Mg2Si in Fm-3m (-1% uniaxial strain along [111]) was studied in PET-OMat-S (machine-learned potential), where its energy relative to the unstrained cell equals 0.700 meV/atom and its uniaxial stress, positive in tension equals -1.034 GPa.
Within GFN1-xTB (tight binding), trigonal Ti5NbC6 in P-3m1, no. 164 (+3% uniaxial strain along [0001]) is found to have an energy relative to the unstrained cell of 8.784 meV/atom and a uniaxial stress, positive in tension of 10.04 GPa.
Within GFN1-xTB (tight binding), Sn2GeSi9 in P3m1 (+2.4% uniaxial strain along [0001]) is found to have an energy relative to the unstrained cell of 5.672 meV/atom and a uniaxial stress, positive in tension of 2.997 GPa.
tetragonal AgSrSCl in P4/nmm, no. 129 (+1.2% uniaxial strain along [001]) was studied in r2SCAN+D3(BJ)-ATM, where its energy relative to the unstrained cell equals 0.434 meV/atom and its uniaxial stress, positive in tension equals 0.513 GPa.
Within MACE-MPA-0 (machine-learned potential), rock-salt CdS in Fm-3m (+1% biaxial strain in the (110) plane) is found to have an energy relative to the unstrained cell of 1.492 meV/atom and a mean in-plane stress, positive in tension of 1.138 GPa.
triclinic SeTe2 in P1, no. 1 (+1% biaxial strain in the (001) plane) was studied in r2SCAN+D3(BJ), where its energy relative to the unstrained cell equals 1.172 meV/atom and its mean in-plane stress, positive in tension equals 0.573 GPa.
Within r2SCAN meta-GGA, tetragonal Sn2CaS3 in I4/mmm, no. 139 (+1% uniaxial strain along [100]) is found to have an energy relative to the unstrained cell of 0.498 meV/atom and a uniaxial stress, positive in tension of 0.770 GPa.
Within mBEEF, trigonal Ba3OS2 in P-3m1, no. 164 (+2.4% uniaxial strain along [1-100]) is found to have an energy relative to the unstrained cell of 1.413 meV/atom and a uniaxial stress, positive in tension of 0.736 GPa.
Mg2HgZn5Se8 in P3m1 (-1.5% uniaxial strain along [11-20]) was studied in DFT (PBEsol), where its energy relative to the unstrained cell equals 1.059 meV/atom and its uniaxial stress, positive in tension equals -0.935 GPa.
Within DFT (PBEsol), rock-salt ZnO in Fm-3m (-0.75% uniaxial strain along [001]) is found to have an energy relative to the unstrained cell of 0.332 meV/atom and a uniaxial stress, positive in tension of -1.134 GPa.
Within DFT (PBEsol), orthorhombic Bi2Sr2O7 in Imma, no. 74 (-1.6% uniaxial strain along [001]) is found to have an energy relative to the unstrained cell of 1.898 meV/atom and a uniaxial stress, positive in tension of -2.532 GPa.
triclinic Cu2BaGeS3Se in P1, no. 1 (-2% biaxial strain in the (100) plane) was studied in r2SCAN meta-GGA, where its energy relative to the unstrained cell equals 5.115 meV/atom and its mean in-plane stress, positive in tension equals -1.810 GPa.